Calculated properties

Task: estimate the r2SCAN result for Ti2CuAu (space group P4mm, #99).
Answer: interstitial electron count per f.u. 0.13